First-principles data

Compound & System & Theory & Remark & Bond distance R(F–Mo) [Å] & Distance from adsorbate F to the bonded surface La atom [Å] & d$_{min}$(H···A) for H-bonds accepted from O [Å] & Perpendicular height above the outermost heavy atom of the adsorbate-free substrate [Å] \\
\hline
hydroxyl-covered hexagonal La$_2$O$_3$(0001) bearing 10.0 OH groups per square nanometer & F atom (bonded to Mo, and to La of the surface; accepting 2 H bonds from O) of intact adsorbed MoF6, surface coverage 0.83 nm⁻² & r²SCAN+rVV10 & one of several forms of this termination; the surface is metastable, as it has a lower form; a bond of the surface opens & 2.04 & 2.55 & 2.08 & 0.8 \\